DFT results

Crystal, System, Method, Remark, Quadrupole coupling eQVzz/h of ⁷⁵As [MHz], Field-gradient asymmetry η, Net spin on the atom (in its Voronoi cell) [electrons]
cubic GaAs, "Cl_As, charge +1, spin 1/2, about C3v symmetry, nucleus: As with 4 Ga at 2.44 to 2.45 Å, 10.19 Å from the atom with the most spin, mean of 3 alike", HSE06, this charge is never the stable one, -4.04, 0.34, 0.002